{"formula": "NbCo6Al5", "sg": "Cmmm", "case": "(010) surface, 12.2 Å film", "xc": "r²SCAN", "remark": "doubtful", "work function [eV]": 4.69}
{"formula": "Sc2AsS", "sg": "R-3m", "case": "(11-20) surface, 7.5 Å film", "xc": "PBEsol", "work function [eV]": 3.69}
{"formula": "YAuSi", "sg": "P63mc", "case": "(11-20) surface, 8.5 Å film", "xc": "MVS", "work function [eV]": 3.86}
{"formula": "(100)-oriented Ba₂Au₂Sn surface", "sg": "Immm", "case": "9.5 Å film", "xc": "r²SCAN", "work function [eV]": 2.71}
{"formula": "MoReSe₄", "sg": "Cm", "case": "2D form, 2 layers", "xc": "r²SCAN+D3(BJ)", "work function [eV]": 4.32}
{"formula": "(100)-oriented Pt₂NiCu₃ surface", "sg": "C2/m", "case": "11.7 Å film", "xc": "vdW-DF-C09", "work function [eV]": 4.75}
{"formula": "(100)-oriented BaAuSn surface", "sg": "Imm2", "case": "9.9 Å film", "xc": "MS0", "work function [eV]": 2.99}
{"formula": "(112̄0)-oriented Pt₃Cu surface", "sg": "R3̄m", "case": "5.4 Å film", "xc": "HSE06", "work function [eV]": 5.36}
{"formula": "Nb₃Te₂", "sg": "I4/mmm", "case": "2D form, 2 layers", "xc": "HSE06+D3(BJ)", "remark": "doubtful", "work function [eV]": 3.80}
{"formula": "(100)-oriented YRh₂Ga₂ surface", "sg": "P4/nmm", "case": "6.3 Å film", "xc": "PBEsol", "work function [eV]": 4.26}
{"formula": "(110)-oriented CrAu₈ surface", "sg": "I4/mmm", "case": "12.2 Å film", "xc": "r²SCAN", "work function [eV]": 4.95}
{"formula": "(001)-oriented Ba₂NiN₂ surface", "sg": "I4/mmm", "case": "18.9 Å film", "xc": "BEEF-vdW", "work function [eV]": 2.20}
{"formula": "(100)-oriented LaPd₂GaGe surface", "sg": "P4/nmm", "case": "6.5 Å film", "xc": "rev-vdW-DF2", "work function [eV]": 3.80}
{"formula": "Zr2TiRuN4", "sg": "P21/m", "case": "(010) surface, 6.4 Å film", "xc": "PBEsol", "work function [eV]": 3.42}
{"formula": "(110)-oriented SrMg₃La₂ surface", "sg": "P4/mmm", "case": "11.3 Å film", "xc": "r²SCAN", "work function [eV]": 2.98}
{"formula": "(101̄0)-oriented Y₆Ga₂Al surface", "sg": "P6̄2m", "case": "20.2 Å film", "xc": "HSE06", "work function [eV]": 2.74}
{"formula": "(001)-oriented YGe surface", "sg": "I4₁/amd", "case": "5.3 Å film", "xc": "PBEsol", "work function [eV]": 2.71}
{"formula": "(001)-oriented Zr₂O surface", "sg": "P4₂/mnm", "case": "8.1 Å film", "xc": "vdW-DF3-opt2", "work function [eV]": 3.62}
{"formula": "(311)-oriented L12 Fe₃Pt surface", "case": "6.6 Å film", "xc": "r²SCAN", "work function [eV]": 4.38}
{"formula": "(100)-oriented BaFeRhAs₂ surface", "sg": "I4̄m2", "case": "6.0 Å film", "xc": "HSE06", "remark": "doubtful", "work function [eV]": 3.36}
{"formula": "(110)-oriented TiRh₅Ga₄ surface", "sg": "P4/mmm", "case": "8.3 Å film", "xc": "r²SCAN+D3(BJ)-ATM", "work function [eV]": 4.74}
{"formula": "(110)-oriented TiMnIrZn surface", "sg": "F4̄3m", "case": "6.3 Å film", "xc": "PBEsol", "remark": "doubtful", "work function [eV]": 4.69}
{"formula": "Co4Pd3", "sg": "Immm", "case": "(110) surface, 10.5 Å film", "xc": "PBEsol", "work function [eV]": 5.10}
{"formula": "(010)-oriented Na₂PtS₂ surface", "sg": "Immm", "case": "9.9 Å film", "xc": "LDA", "work function [eV]": 4.95}